1. Mo4TcSiB2 (space group I4/mcm), spin-orbit: if heavy: r²SCAN with the coupling to phonons linear specific heat coefficient γel (r2SCAN, incl. any SOC correction) 27.00 mJ/(mol K²)
2. Ge2VO6 (space group P42/mnm): r²SCAN+U enthalpy of formation -2.10 eV per atom